First-principles data

Calculations on Ag$_8$Te in I4/mmm with r²SCAN yield an interband ε2 (0.5 eV) of 57, an interband ε2 (0.75 eV) of 41, an interband ε2 (1 eV) of 44, an interband ε2 (1.25 eV) of 37, an interband ε2 (1.5 eV) of 27 and an interband ε2 (2 eV) of 14.